Calculated properties

W$_{2}$Nb$_{2}$C$_{3}$ in No. 12
functional: PBEsol
V/N: 11.8 Å3/atom

HfNbSe$_{2}$Te$_{2}$ in No. 12
functional: PBEsol+DMFT
calculated bandgap: 0.00 eV

MnCo2Zn in Fm-3m
functional: HSE06
magnetic moment per atom: 1.84 μ_B/atom

HfMoPtS$_{6}$ in No. 156
functional: vdW-DF3-opt2
formation energy per atom: -0.96 eV atom⁻¹